At the TM level, SnTe8TiZr2 (P2/m, monoclinic) shows an electronic density of states near the Fermi level (within about 0.4 eV) of 0.426 states/eV per atom.
At the HSE06 level, Pb substituting for Ti in 1T-TiS2 (P-3m1) (1 in 9) shows a calculated E_gap (HOMO-LUMO) of 0.199 eV.
According to HSE06, the (100) surface of NbMoN (P4/nmm) (10.8 Å film) has an E_vac − EF of 3.73 eV.
At the r2SCAN+SOC level, the (110) surface of Ta3WMo (C2/m) (8.6 Å film) shows an E_vac − EF of 4.30 eV.
According to PBEsol, the CdSn4Te5(110) surface (I4, tetragonal) (20.9 Å film) has an electronic density of states near the Fermi level (within about 0.2 eV) of 0.157 states/eV per atom.
According to PET-MAD-S 1.6 (machine-learned potential), NPTi3 (Cmcm, orthorhombic) has a Voigt–Reuss–Hill shear modulus of 107.4 GPa, an E_VRH of 264.9 GPa, a Poisson's ratio νH in the Hill approximation of 0.234, a speed of sound (longitudinal, polycrystalline) of 7.884 km s⁻¹, a transverse elastic wave velocity in the polycrystal of 4.649 km s⁻¹ and a Debye temperature derived from elastic moduli of 658.9 K.
According to rev-vdW-DF2, As_{Ni} in NiTi2 (Fd-3m, cubic) (1 in 8) has an electronic density of states near the Fermi level (within about 0.4 eV) of 1.399 states/eV per atom.
According to r2SCAN, neutral N_{i} in La4Si3 (I-43d, cubic) (28-atom cell) has an electronic density of states near the Fermi level (within about 0.4 eV) of 0.506 states/eV per atom.